Calculations on the MnP-type NiSi(010) / CsCl-type RhAl(110) junction (bottom-up sequence, lattice matching 4:9 (surface cells), largest strain 2.1%, in-plane rotation of close-packed rows 9° per successive crystal) with r2SCAN (remark: an idealized interface) yield a net QTAIM charge per unit area of the lower NiSi of -1.3 e/nm² and a Bader-partitioned net charge per unit area of the upper RhAl of 1.3 e/nm².
Calculations on the MnP-type NiSi(010) / rock-salt TiN(001) junction (listed from the bottom up, matched at 5:16 surface cells, strained by up to 2.4%, each crystal's close-packed rows turned from the last one's by 3°) with r2SCAN (remark: an idealized interface; a lower structure may exist) yield a net QTAIM charge per unit area of the lower NiSi of 0.1 e/nm² and a Bader-partitioned net charge per unit area of the upper TiN of -0.1 e/nm².